First-principles data

Within G0W0 from r²SCAN (with r²SCAN's spin-orbit coupling added), monoclinic AlRbP [C2/m] is found to have a theoretical least direct gap by G0W0 with spin-orbit coupling of 1.97 eV and a theoretical excess of the least direct gap over the band gap by G0W0 with spin-orbit coupling of 0.47 eV. monoclinic In5TlSe7 [P21/m] was studied in G0W0 from r²SCAN (with r²SCAN's spin-orbit coupling added), where its theoretical least direct gap by G0W0 with spin-orbit coupling equals 0.96 eV and its theoretical excess of the least direct gap over the band gap by G0W0 with spin-orbit coupling equals 0.00 eV. Within G0W0 from r²SCAN (with r²SCAN's spin-orbit coupling added), tetragonal Zn2GeSiP4 [I-4] is found to have a theoretical least direct gap by G0W0 with spin-orbit coupling of 2.16 eV and a theoretical excess of the least direct gap over the band gap by G0W0 with spin-orbit coupling of 0.12 eV. orthorhombic ZnTeO4 [Pbcn] was studied in G0W0 from r²SCAN (with r²SCAN's spin-orbit coupling added), where its theoretical least direct gap by G0W0 with spin-orbit coupling equals 3.71 eV and its theoretical excess of the least direct gap over the band gap by G0W0 with spin-orbit coupling equals 0.08 eV.